{"formula": "Pt2Si", "sg": "I4/mmm, no. 139", "case": "Pt_Si-V_Si pair", "xc": "DFT-r2SCAN", "remark": "this method missed its lab check on diffusion in compounds", "effective formation energy (stoichiometric crystal at 300 °C) [eV]": 4.18}
{"formula": "NdAlO3 (ilmenite type)", "case": "fully optimized at 0 GPa, R-3 space group", "xc": "r2SCAN+rVV10", "remark": "not checked against measurements; the ilmenite-type cell's phonons weren't tested", "mean bond length of Nd [Å]": 2.349, "effective coordination number of Nd": 5.4, "mean bond length of Al [Å]": 1.944, "effective coordination number of Al": 5.9}
{"formula": "dication [Al(OH)(H2O)5]²⁺ in water", "case": "octahedrally coordinated, singlet spin state", "xc": "ωB97M-V/SMD//B3LYP-D4 with no outer waters", "Wiberg bond order from Al to hydroxide": 0.60, "lowest Wiberg bond order from Al to water": 0.34, "highest Wiberg bond order from Al to water": 0.35}
{"formula": "elementary step *MoO → *Mo + *O on Mo(110)", "xc": "rev-vdW-DF2", "Mo-O distance in the transition state (breaking bond) [Å]": 3.46, "magnitude of the transition state's imaginary frequency (rigid slab) [cm-1]": 36, "net Bader charge on the adsorbate in the transition state [e]": -1.12, "zero-point correction to the forward barrier [eV]": 0.00}
{"formula": "SiF2CH3* → SiFCH3* + F* on the Si-terminated NbSi2(10-12) surface", "xc": "harmonic transition-state theory on r2SCAN+rVV10//rev-vdW-DF2", "remark": "the same calculation in rev-vdW-DF2 missed its lab check on barriers", "log10 of the forward rate constant in s⁻¹ (200 °C)": 7.1, "log10 of the forward rate constant in s⁻¹ (300 °C)": 8.1, "log10 of the forward rate constant in s⁻¹ (400 °C)": 8.8, "log10 of the backward rate constant in s⁻¹ (300 °C, per site at unit coverages)": 10.4}
{"formula": "m-ZrO2", "case": "F_i defect", "xc": "DFT-r2SCAN", "Bader charge of the F atom (defect charge -1) [e]": -0.80}
{"formula": "Re3B", "sg": "Cmcm", "xc": "TASK", "remark": "not checked against measurements; the lattice has imaginary phonons at 295 K in one or more functionals", "product ρλ of resistivity and mean free path (constant mean free path, along a) [×10⁻¹⁶ Ω m²]": 7.28, "product ρλ of resistivity and mean free path (constant mean free path, along b) [×10⁻¹⁶ Ω m²]": 16.1, "product ρλ of resistivity and mean free path (constant mean free path, along c) [×10⁻¹⁶ Ω m²]": 8.32, "product ρλ of resistivity and mean free path (constant mean free path, averaged over directions) [×10⁻¹⁶ Ω m²]": 9.38}
{"formula": "the gas-phase ion-pair formation e⁻ + FeH2(CO)4 → FeH(CO)4⁺ + H⁻ + e⁻", "xc": "r2SCAN-D4//ωB97X-D3(BJ)", "remark": "not checked against measurements; the double hybrid and the other functionals disagree", "thermochemical threshold energy at 0 K [eV]": 10.50}
{"formula": "gas-phase dissociative electron attachment e⁻ + VO(OiPr)2 → V(OiPr)2 + O⁻", "xc": "PBE0-D3(BJ)//ωB97X-D3(BJ)", "remark": "not checked against measurements", "thermochemical threshold energy at 0 K [eV]": 4.37}
{"formula": "H2O* → OH* + H* on the Si-terminated CoSi2(111) surface", "xc": "harmonic transition-state theory on RPBE//rev-vdW-DF2", "log10 of the forward rate constant in s⁻¹ (200 °C)": 8.9, "log10 of the forward rate constant in s⁻¹ (300 °C)": 9.5, "log10 of the forward rate constant in s⁻¹ (400 °C)": 9.9, "log10 of the backward rate constant in s⁻¹ (300 °C, per site at unit coverages)": 3.3, "log10 of the reaction probability per collision from the gas (300 °C)": -5.8}
{"formula": "isolated He⁰–Re⁰ atom pair", "case": "lowest-energy state found, zero impact parameter, as a function of c.m. collision energy", "xc": "scalar-relativistic LDA", "remark": "not checked against measurements", "distance of closest approach (at 300 eV) [Å]": 0.4726, "distance of closest approach (at 1000 eV) [Å]": 0.2989, "distance of closest approach (at 3000 eV) [Å]": 0.1836}
{"formula": "substitutional defect Cl_S in an unsupported 2H-WS2 sheet one monolayer thick", "xc": "rev-vdW-DF2", "remark": "not checked against measurements", "formation energy when neutral (from Cl2 gas and α-S) [eV]": 1.55}